compound & symmetry & case & method & remark & result \\
\hline
orthorhombic MoCrO$_6$ & Amm2 & - & GGA-PBEsol & - & mean atomic volume 13.8 Å³/atom \\
1T-PtSe2 & P-3m1 & - & LDA & without LO-TO splitting & highest optical phonon frequency at Γ 220 cm-1 \\
Bi$_2$Se$_2$Te & - & sheet, biaxial strain ε$_∥$ = +1.6% & RPBE+D3 & - & electron affinity (EA) 4.89 eV \\
hexagonal SiO$_2$ & P6$_2$22 & - & RPBE & doubtful & hole effective mass (harmonic mean over directions) 3.040 m_e \\